Calculations on an atomically thin sheet of ZrSnS2Se2 with DFT-PBE yield a lowest zone-center optical phonon frequency (negative if imaginary) of 19.04 cm-1. Calculations on a sheet of Si3H (+2% biaxial strain in its plane) with BLYP yield a total energy per atom referenced to zero strain of 7.425 meV per atom and a mean in-plane 2D stress (positive = tensile) of 3.649 N/m. Calculations on Al3B3N4As2 (P3m1) with rev-vdW-DF2 yield a ρ of 3.181 g/cm3, a mean nearest-neighbour (NN) spacing of 1.865 Å, a cell parameter a of 2.922 Å, a unit-cell parameter c of 22.54 Å and a mean bond length between the As site and its 3 nearest neighbours of 2.356 Å. Calculations on YIn2AlO6 (R3) with B3LYP yield a theoretical Eg of 4.59 eV.